Calculated properties

tetragonal As1 Cs1 Mn1 in P4/nmm, point defect Li_Mn, sublattice concentration 1/8; PBEsol+DMFT; largest screened d-shell local moment in the paramagnetic phase 3.513 Bohr magnetons; max. instantaneous d moment 3.680 Bohr magnetons
trigonal Co1 Cu2 Ni3 in P-3m1, (0001)-oriented surface, 6.1 Å thin film; PBEsol+DMFT; largest screened d-shell local moment in the paramagnetic phase 1.639 Bohr magnetons; max. instantaneous d moment 1.842 Bohr magnetons
alpha-CuP2O4H4, point defect Si_P, 25% Si doping; PBEsol+DMFT; largest screened d-shell local moment in the paramagnetic phase 0.847 Bohr magnetons; max. instantaneous d moment 0.942 Bohr magnetons
tetragonal Nb1 Si2 Ti1 Y2 in P-4m2, point defect Va_Si[0], periodic cell with 24 atoms; PBEsol+DMFT; largest screened d-shell local moment in the paramagnetic phase 0.227 Bohr magnetons; max. instantaneous d moment 1.773 Bohr magnetons
cubic Co2 Ge1 Mn1 in Fm-3m; PBEsol+DMFT; largest screened d-shell local moment in the paramagnetic phase 3.403 Bohr magnetons; max. instantaneous d moment 3.582 Bohr magnetons
triclinic As1 Nb2 P7 Ta2 in P1; PBEsol+DMFT; largest screened d-shell local moment in the paramagnetic phase 0.073 Bohr magnetons; max. instantaneous d moment 1.697 Bohr magnetons; quasiparticle mass enhancement factor m*/mb 1.024
hexagonal Co2 S6 Ta9 in P-62m, point defect Fe_Co, sublattice concentration 1/4; PBEsol+DMFT; largest screened d-shell local moment in the paramagnetic phase 0.216 Bohr magnetons; max. instantaneous d moment 1.732 Bohr magnetons
tetragonal Cl4 F1 Ti1 Tl2 in P4/mmm, point defect Va_F[0], periodic cell with 32 atoms; PBEsol+DMFT; largest screened d-shell local moment in the paramagnetic phase 1.327 Bohr magnetons; max. instantaneous d moment 1.643 Bohr magnetons
monoclinic F1 Fe1 O3 Se1 in P2_1/c, point defect Va_Se[0], periodic cell with 48 atoms; PBEsol+DMFT (remark: not the ground state); largest screened d-shell local moment in the paramagnetic phase 4.756 Bohr magnetons; max. instantaneous d moment 4.779 Bohr magnetons
hexagonal Pd2 Sn1 Y1 in P6_3/mmc; PBEsol+DMFT; largest screened d-shell local moment in the paramagnetic phase 0.000 Bohr magnetons; max. instantaneous d moment 0.714 Bohr magnetons; quasiparticle mass enhancement factor m*/mb 1.008
tetragonal Fe1 Hf4 P1 in P4/mcc; PBEsol+DMFT; largest screened d-shell local moment in the paramagnetic phase 0.238 Bohr magnetons; max. instantaneous d moment 1.724 Bohr magnetons
full-Heusler MnFe2Si; PBEsol+DMFT; largest screened d-shell local moment in the paramagnetic phase 2.698 Bohr magnetons; max. instantaneous d moment 3.037 Bohr magnetons
monoclinic pentavanadium octasulfide (V5S8) in C2/m, point defect P_V (site 1 of 3), 5% P doping; PBEsol+DMFT; largest screened d-shell local moment in the paramagnetic phase 2.126 Bohr magnetons; max. instantaneous d moment 2.500 Bohr magnetons
rhombohedral Pt1 S1 Se1 in R-3m, point defect Rh_Pt, sublattice concentration 1/8; PBEsol+DMFT; largest screened d-shell local moment in the paramagnetic phase 0.029 Bohr magnetons; max. instantaneous d moment 1.165 Bohr magnetons
rhombohedral Al4 Co3 in R3m; PBEsol+DMFT; largest screened d-shell local moment in the paramagnetic phase 0.691 Bohr magnetons; max. instantaneous d moment 1.544 Bohr magnetons
orthorhombic Ni5 Pd2 Pt1 in Pmm2, point defect Va_Pt[0], periodic cell with 32 atoms; PBEsol+DMFT; largest screened d-shell local moment in the paramagnetic phase 0.640 Bohr magnetons; max. instantaneous d moment 1.064 Bohr magnetons
monoclinic niobium tetratelluride (NbTe4) in C2/c, point defect Au_Nb, sublattice concentration 1/6; PBEsol+DMFT; largest screened d-shell local moment in the paramagnetic phase 0.084 Bohr magnetons; max. instantaneous d moment 1.731 Bohr magnetons
tetragonal potassium manganese chloride (KMnCl3) in P4/mbm, (1 0 0)-oriented surface, 6.9 Å thin film; PBEsol+DMFT (remark: not the ground state); largest screened d-shell local moment in the paramagnetic phase 4.865 Bohr magnetons; max. instantaneous d moment 4.878 Bohr magnetons
A15 chromium, (1 1 1)-oriented surface, 5.5 Å thin film; PBEsol+DMFT; largest screened d-shell local moment in the paramagnetic phase 0.783 Bohr magnetons; max. instantaneous d moment 2.301 Bohr magnetons; quasiparticle mass enhancement factor m*/mb 1.559
orthorhombic La1 Ni1 O3 in Imma; PBEsol+DMFT; largest screened d-shell local moment in the paramagnetic phase 0.570 Bohr magnetons; max. instantaneous d moment 1.355 Bohr magnetons
orthorhombic Co4 P2 Rh1 Sr1 in Immm; PBEsol+DMFT; largest screened d-shell local moment in the paramagnetic phase 0.311 Bohr magnetons; max. instantaneous d moment 1.411 Bohr magnetons; quasiparticle mass enhancement factor m*/mb 1.600
rhombohedral Ge1 Mn3 Ta2 in R-3m, point defect Hf_Ta, sublattice concentration 1/8; PBEsol+DMFT; largest screened d-shell local moment in the paramagnetic phase 1.249 Bohr magnetons; max. instantaneous d moment 2.325 Bohr magnetons
tetragonal Ga1 Ge1 Mn1 in P4/nmm, point defect Bi_Ge, sublattice concentration 1/8; PBEsol+DMFT; largest screened d-shell local moment in the paramagnetic phase 2.103 Bohr magnetons; max. instantaneous d moment 2.678 Bohr magnetons
monoclinic Co3 Ru2 in C2/m, (1 0 0)-oriented surface, 7.2 Å thin film; PBEsol+DMFT; largest screened d-shell local moment in the paramagnetic phase 0.888 Bohr magnetons; max. instantaneous d moment 1.699 Bohr magnetons; quasiparticle mass enhancement factor m*/mb 2.059